Computed values

[PBE] BeZnS2 (P-4m2), uniaxial strain ∥ [001]: -1.2% (remark: doubtful): CBM effective mass = 0.42 m₀
[WC] layered LiCoO2 (R-3m), -3% (10-10) biaxial strain: CBM effective mass = 1.50 m₀